PET-OMat-S (machine-learned potential) predicts that Ru₃Ir₂Co₅ (P3m1) has a shear modulus (VRH average) of 125.4 GPa, a Young's modulus (Voigt–Reuss–Hill average) of 320.3 GPa, an elastic tensor component C11 of 442.2 GPa, an elastic tensor component C12 of 160.7 GPa, an elastic tensor component C13 of 135.8 GPa and an elastic tensor component C33 of 407.5 GPa. vdW-DF-C09 predicts that H2MnO2 (C2/m) (-3% biaxial strain in the (001) plane, other dimensions held) has a largest atomic spin magnetic moment of 4.428 μB, a total energy per atom referenced to zero strain of 10.17 meV atom⁻¹ and a direction-averaged in-plane stress σip (positive for tension) of -6.922 GPa. In the lab, unstrained H2MnO2 (trigonal, P-3m1) shows an ordered moment of 4.9 μB (for Mn, 4.2 K).